HSE06 ΔSCF on r²SCAN+rVV10 geometries predicts that a surface Zr atom (bonded to 6 O, and to Cl of the adsorbate; 1.1 Å below the adsorbate-free surface's top heavy atom; one of 2 alike) beside intact adsorbed AlCl3 on bare m-ZrO$_{2}$(-111) surface (0.75 nm⁻² coverage) (remark: its lab check passed, but had no case like this; its calibration, in a metal, may not carry over; at best metastable, as a reacted form is lower; less sure for a transition metal in a compound) has a binding energy E$_{b}$ of the zirconium 3d5/2 level with respect to the vacuum level of the surface without adsorbates (calibrated to one measured line) of 186.92 eV.